Formula; Space group; System; Functional; Remark; Result
C; Fd-3m; in biaxial tension in (111), equal strains in the plane, free along its normal; r2SCAN; -; "average biaxial true stress at 0.8% equibiaxial strain 9.92 GPa; average biaxial true stress at 2% equibiaxial strain 23.5 GPa; average biaxial true stress at 4% equibiaxial strain 42.8 GPa; average biaxial true stress at 6% equibiaxial strain 58.3 GPa; average biaxial true stress at 8% equibiaxial strain 70.7 GPa; average biaxial true stress at 10% equibiaxial strain 80.2 GPa"
gas-phase reaction BCl2(NEt2) → BCl2 + NEt2; -; -; CCSD(T)//PBE0-D3(BJ); not checked against measurements; bond dissociation enthalpy, ΔH_298 524.1 kJ/mol
polar orthorhombic Hf₀.₅Zr₀.₅O₂ (space group 29) with a cation-site Si fraction of 6.25%; -; (111) film, -1% biaxial strain, Hf₁₅Zr₁₅Si₂O₆₄ SQS cell, homogeneous polarization switching via the tetragonal phase; r2SCAN+rVV10; the tetragonal structure is distorted; "transition-state cell volume normalized per cation site 33.37 Å³; calculated VBM–CBM gap (at the transition state) 4.43 eV"
the aqueous cleavage of the Si-N bond of SiF3-N(SiH3)2 (a cluster model of silicon nitride) by acid hydrolysis with H3O⁺; -; 3 further explicit waters, etchant at 1 mol/L, associative path; DLPNO-CCSD(T)/CBS//B3LYP-D4 plus ωB97M-V/SMD solvation; "this method missed its lab check; in ωB97M-V/SMD it lies below a neighboring minimum, so is no barrier from that side"; free energy of the second transition state (2 hydrogen transfers) with respect to the isolated reactants at 25 °C 70.5 kJ/mol
amorphous form of Ga₂O₃; -; O atom (bonded to 3 Ga at 1.87 to 2.07 Å), quenched, defect-free, sample ID 4; LAK on r2SCAN geometries; "such values missed their lab check; a learned potential made the glass"; nuclear quadrupole coupling constant C_Q of ¹⁷O 5.61 MHz
WZ Al₀.₇₅Sc₀.₂₅N(0001) between Ti-terminated TiB₂(0001) plates with no voltage across them; -; film thickness: 8 cation planes, alloy order: zigzag minority-cation chains, electrodes: AlB₂-type TiB₂ strained to the film, interfaces: abrupt, single domain; TASK on r2SCAN+rVV10 geometries; "not checked against measurements; the electrode is strained by up to 6.8%"; out-of-plane electric field in the film (negative when opposite to the polarization) 3.1 MV/cm
CH₂C_ads → CHC_ads + H_ads on silicon-terminated tetragonal WSi₂(112); -; -; rev-vdW-DF2; "this method missed its lab check; the surface itself rearranges"; transition-state energy relative to the adsorbed reactant 1.05 eV
dissociation of adsorbed N₂H₄ into adsorbed NH₂NH and H on CH₂CHCH₂-precovered Rh(111) (3.0 CH₂CHCH₂ per nm²); -; supercell area of 1.01 nm²; harmonic transition-state theory on optB88-vdW//rev-vdW-DF2; the same calculation in rev-vdW-DF2 missed its lab check on clean surfaces' barriers; "200 °C forward rate constant, log10(k/s⁻¹) 6.4; 300 °C forward rate constant, log10(k/s⁻¹) 7.3; 400 °C forward rate constant, log10(k/s⁻¹) 8.0; log10 of the reverse reaction rate per site in s⁻¹ at unit coverages and 300 °C 4.4"
reaction HCl* → Cl* + H* on Si-terminated CoSi2(111) precovered with 2.0 Co(Cp) per nm²; -; supercell area of 1.49 nm²; harmonic transition-state theory on r2SCAN+rVV10//rev-vdW-DF2; "the same calculation in rev-vdW-DF2 missed its lab check on clean surfaces' barriers; the barrier may be too low, as DFT didn't follow the whole path"; "200 °C forward rate constant, log10(k/s⁻¹) 13.0; 300 °C forward rate constant, log10(k/s⁻¹) 13.1; 400 °C forward rate constant, log10(k/s⁻¹) 13.1; log10 of the reverse reaction rate per site in s⁻¹ at unit coverages and 300 °C 3.6"
Mo((CH3)3CN)2(N(CH3)2)2 adsorbed on Mo(110) precovered with 4.6 H per nm²; -; supercell area of 1.75 nm²; RPBE//rev-vdW-DF2; the same calculation in rev-vdW-DF2 missed its lab check on clean surfaces; "ΔE_ads (negative for stable adsorption) -0.33 eV; ΔΔE_ads vs. clean surface (positive = weaker binding) 0.11 eV"
H_i in a melt-quenched a-InGaZnO₄ model, dT/dt = -270 K/ps during the quench; -; site-averaged; HISS + transition-state theory with r2SCAN prefactors; "a learned potential made the glass; not checked against measurements; in r2SCAN it would probably ionise first at some sites"; "common logarithm of the jump frequency in s⁻¹ for the lowest-barrier H migration step among metal cations, charge state -1, at 100 °C 1.3; common logarithm of the jump frequency in s⁻¹ for the lowest-barrier H migration step among metal cations, charge state -1, at 250 °C 4.7; common logarithm of the jump frequency in s⁻¹ for the lowest-barrier H migration step among metal cations, charge state -1, at 400 °C 6.6"
tBuNH2 adsorbed on Si(100)-(2×1), with one Cl on each dimer atom; -; intact molecule, surface coverage 0.85 nm^-2; r2SCAN+rVV10; at best metastable, as a reacted form is lower in r2SCAN+rVV10; "E_def(surface) 0.00 eV; adsorbate distortion energy 0.00 eV; interaction energy (E_int) of the distorted fragments, adsorbate and surface -0.30 eV; nonlocal correlation contribution to the adsorption energy (dispersion) -0.19 eV"
amorphous In-Ga-Zn oxide (In:Ga:Zn = 2:1:2); -; "Zn atom (bonded to 4 O; 3.46 Å from the defect) at interstitial H (charge -1; as H on metal; nearest metals Zn at 1.6 Å, Ga at 1.8 Å, In at 3.0 Å, Zn at 3.5 Å and In at 3.5 Å)"; r2SCAN; "not checked against measurements; a learned potential made the glass; usually not the lowest form at this charge; includes a lasting rearrangement of the glass; without the cell's charged background, about 0.2 eV higher per unit of positive charge; with the core hole its sign may differ"; "initial-state Zn 1s binding energy relative to the average for zinc in the defect-free film 0.40 eV; initial-state Zn 1s core-level shift (CLS) from the same atom's binding energy in the pristine structure -0.01 eV"
Σ9(552)/(1̄1̄2)[11̄0] asymmetric tilt grain boundary of fcc aluminum; -; -; r2SCAN; not checked against measurements; "Griffith work of fracture to the crystal's plain, relaxed surfaces 1.55 J/m2; work of separation of the perfect crystal along the grain boundary planes 2.16 J/m2"
gaseous WEtCl5⁻; -; doublet, anion of: pentachloro(ethyl)tungsten; ωB97X-D3(BJ); -; "net Hirshfeld charge on the W atom 0.46 e; Hirshfeld fragment charge of C2H5 -0.23 e; lowest net atomic charge on Cl from Hirshfeld population analysis -0.29 e; maximum Cl partial atomic charge (Hirshfeld) -0.22 e; Hirshfeld ρs(W) 0.78; Hirshfeld spin pop. on Et 0.01"
sapphire (Al₂O₃); -; phosphorus at the aluminum position, charge -1, spin 1/2, about C3 symmetry, nucleus: O with 4 Al at 1.87 to 1.98 Å, 2.9 Å from the atom with the most spin, mean of 3 alike; r2SCAN on HSE06 geometries; -; "electric quadrupole interaction constant eQV_zz/h of O-17 2.22 MHz; net spin within the atom's Voronoi cell 0.029 electrons"